GGA-PBEsol run on Gd2O2Te (space group I4/mmm), on the lattice of La2O2Te finished: magnetic moment = 2.8 μ_B/atom